Crystal; Space group; System; Method; Remark; Result
AsB3P2; P3m1; neutral B vacancy defect (next to 1 As and 3 P), 24-atom simulation cell; GFN1-xTB (tight binding); -; "theoretical widest gap near the Fermi level 1.087 eV; theoretical gap between filled and empty levels 0.000 eV"
AlNiRu2Ti2; P3m1; neutral Ru vacancy defect (next to 2 Al, 3 Ni, 3 Ru and 6 Ti), 36-atom simulation cell; DFT-r2SCAN; -; density of states within about 0.4 eV of the Fermi level 0.695 states/eV per atom
NbTi; P4/mmm; -; vdW-DF-cx; doubtful: it includes the strain energy of another functional's geometry; formation energy 0.1 eV/atom
Ti3W4; R-3m; -; PET-OMAD-S (machine-learned potential); -; "elastic constant C44 44.98 GPa; Poisson's ratio (Hill average) 0.386; longitudinal speed of sound in a polycrystal 4.433 km/s; transverse speed of sound in a polycrystal 1.908 km/s; elastic Debye temperature 256.4 K"
AsBr6Cs2Na; Fm-3m; neutral Cu interstitial, 30-atom simulation cell; DFT-HSE06; doubtful; theoretical widest gap near the Fermi level 1.557 eV
Cd2Zn4S5Se; Cm; neutral Cd interstitial, 36-atom cell; MS0; -; "theoretical widest gap near the Fermi level 0.726 eV; theoretical gap between filled and empty levels 0.171 eV"
Fr2KI3; P-3m1; -; SG4; -; formation energy -1.5 eV/atom
Pt5Ru3 (110); P4/mmm; film thickness 7.7 Å; DFT-PBEsol; -; surface energy 2.7 J/m2